| Compound | System | Method | Remark | Distance from the attacked Si to the leaving C [Å] | Distance from the attacked Si to the molecule's O [Å] | Distance from the molecule's O to the transferred H [Å] | Distance from the leaving C to the transferred H [Å] |
|---|---|---|---|---|---|---|---|
| a-SiC:H with 42 at.% H (modeled as Si40C44H60) | reaction Si-C + CH3OH → Si-OCH3 + H-C of one molecule with one Si-C bond, at one 1.91 Å bond picked for a low transition state, with the attacked Si bonded to 1 H and 3 C, and the leaving C to 1 H and 3 Si at angles of 101°, 103° and 131° to the bond, in the product | r²SCAN+rVV10 | the glass is a bond-switching model | 3.51 | 1.66 | 2.47 | 1.09 |